Computed values

According to PBEsol, CoCu in Pm-3m (at 10 GPa) has a density ρ of 9.790 g/cm³, an average nearest-neighbor distance of 2.381 Å and a d$_{min}$(Cu–any atom) of 2.381 Å.
According to PBEsol, NiMn in R-3m (remark: doubtful) has a density ρ of 9.170 g/cm³, an average nearest-neighbor distance of 2.422 Å, a lattice parameter a of 2.422 Å, a length of lattice vector c of 12.15 Å and a ⟨d$_{NN}$⟩ (Mn site, 12-fold coordination) of 2.442 Å.
At the PBE level, GaSc5N6 in Cm shows a density ρ of 3.947 g/cm³, an average nearest-neighbor distance of 2.089 Å, a lattice parameter a of 11.16 Å, a lattice constant b of 3.633 Å, a length of lattice vector c of 7.858 Å and a β (conventional cell) of 90.39 degrees.
At the r2SCAN level, K$_5$CuSe$_3$ in P$\bar{6}$2m, hexagonal shows a density ρ of 2.575 g/cm³, an average nearest-neighbor distance of 2.885 Å, a lattice parameter a of 8.706 Å, a length of lattice vector c of 4.872 Å and a ⟨d$_{NN}$⟩ (Cu site, 3-fold coordination) of 2.414 Å.
Experimentally, AlB2 (P6/mmm) has a density of 3.19 g/cm³ (hexagonal, X-ray) and a = 3, c = 3.24 Å (hexagonal). According to PBEsol, AlB$_2$ in P6/mmm, hexagonal has a density ρ of 3.177 g/cm³, an average nearest-neighbor distance of 1.947 Å, a lattice parameter a of 3.000 Å, a length of lattice vector c of 3.258 Å and a ⟨d$_{NN}$⟩ (Al site, 12-fold coordination) of 2.378 Å.
According to PBEsol, Cd$_7$S$_4$Se$_3$ in R3m, rhombohedral has a density ρ of 5.208 g/cm³, an average nearest-neighbor distance of 2.555 Å, a lattice parameter a of 4.202 Å, a length of lattice vector c of 72.08 Å and a ⟨d$_{NN}$⟩ (Cd site, 4-fold coordination) of 2.575 Å.
At the LDA level, Hg$_3$SeTe$_2$ in P3m1, trigonal shows a density ρ of 8.233 g/cm³, an average nearest-neighbor distance of 2.706 Å, a lattice parameter a of 4.468 Å, a length of lattice vector c of 10.92 Å and a ⟨d$_{NN}$⟩ (Hg site, 4-fold coordination) of 2.735 Å.
At the PBEsol level, BaAl$_2$SnO$_6$ in R32, rhombohedral shows a density ρ of 6.090 g/cm³, an average nearest-neighbor distance of 2.001 Å, a lattice parameter a of 5.353 Å, a length of lattice vector c of 13.38 Å and a ⟨d$_{NN}$⟩ (Sn site, 3-fold coordination) of 2.060 Å.
According to PBE, HfZrO$_4$ in I4$_1$md, tetragonal has a density ρ of 7.126 g/cm³, an average nearest-neighbor distance of 2.105 Å, a lattice parameter a of 6.916 Å, a length of lattice vector c of 6.502 Å and a ⟨d$_{NN}$⟩ (Zr site, 6-fold coordination) of 2.117 Å.
At the PBEsol level, ScGaAl$_6$N$_8$ in Pm, monoclinic shows a density ρ of 3.661 g/cm³, an average nearest-neighbor distance of 1.904 Å, a lattice parameter a of 5.498 Å, a lattice constant b of 3.164 Å, a length of lattice vector c of 10.13 Å and a β (conventional cell) of 90.14 degrees.
At the PBEsol level, ZrSi$_4$C$_5$ in P3m1, trigonal shows a density ρ of 3.841 g/cm³, an average nearest-neighbor distance of 1.918 Å, a lattice parameter a of 3.154 Å, a length of lattice vector c of 13.23 Å and a ⟨d$_{NN}$⟩ (Zr site, 4-fold coordination) of 2.122 Å.
Experimentally, unstrained CaTiO3 (perovskite, orthorhombic Pbnm, Pnma) has a density of 4.044 g/cm³ (from unit cell). According to PBE, cubic CaTiO3 in Pm-3m (+2% biaxial strain in the (001) plane) has a density ρ of 3.756 g/cm³, an average nearest-neighbor distance of 2.110 Å, a shortest O–X distance (X in the first shell) of 1.919 Å, a distance from oxygen to the furthest atom in its first coordination sphere of 1.979 Å and a strain component in the direction normal to (001) of -1.078 %.
At the r2SCAN level, Ba$_3$AlPO$_7$ in P6$_3$mc, hexagonal shows a density ρ of 4.566 g/cm³, an average nearest-neighbor distance of 1.851 Å, a lattice parameter a of 5.846 Å, a length of lattice vector c of 14.30 Å and a ⟨d$_{NN}$⟩ (Al site, 3-fold coordination) of 1.689 Å.
At the PBE level, PtCoPd in P3m1, trigonal shows a density ρ of 14.05 g/cm³, an average nearest-neighbor distance of 2.620 Å, a lattice parameter a of 2.730 Å, a length of lattice vector c of 6.596 Å and a ⟨d$_{NN}$⟩ (Pt site, 12-fold coordination) of 2.741 Å.
At the r2SCAN level, ZnTiRh$_2$ in Fm$\bar{3}$m, cubic shows a density ρ of 9.594 g/cm³, an average nearest-neighbor distance of 2.618 Å, a lattice parameter a of 6.045 Å and a ⟨d$_{NN}$⟩ (Rh site, 8-fold coordination) of 2.618 Å.
At the PBE level, TaGe in P6$_3$/mmc, hexagonal shows a density ρ of 9.481 g/cm³, an average nearest-neighbor distance of 2.560 Å, a lattice parameter a of 4.476 Å, a length of lattice vector c of 5.119 Å and a ⟨d$_{NN}$⟩ (Ta site, 4-fold coordination) of 2.572 Å.